DFT results

At the r2SCAN+D3(BJ) level, Hf$_2$ZrSSe$_3$Te$_2$ (Cm, #8) shows a theoretical density of 6.677 g/cm3, an average nearest-neighbour interatomic distance of 2.663 Å, a cell parameter a of 14.26 Å, a lattice constant b of 3.815 Å, a length of lattice vector c of 9.325 Å and a lattice parameter β (conventional cell) of 107.5 degrees. According to r2SCAN, CGe$_3$ (Pmmn, #59) has a theoretical density of 5.619 g/cm3, an average nearest-neighbour interatomic distance of 2.023 Å, a cell parameter a of 3.602 Å, a lattice constant b of 7.265 Å, a length of lattice vector c of 5.192 Å and a mean nearest-neighbor distance d$_{NN}$(Ge) of 2.033 Å.